Computed values

Within DD-PBE0 on HSE06 geometries, a Se_As-N_As pair in gallium arsenide GaAs (charge 0, spin 1/2, about Cs symmetry, nucleus: As with 4 Ga at 2.44 to 2.50 Å, 2.5 Å from the atom with the most spin, mean of 2 alike) (remark: this charge is never the stable one; the cell is far too small for this state; rough, as it's sensitive to the k-mesh; the isotropic part lacks core polarization) is found to have a ⁷⁵As isotropic hfcc of 157 MHz and an axial hyperfine interaction parameter b for ⁷⁵As (where A∥ = a + 2b) of 6.02 MHz.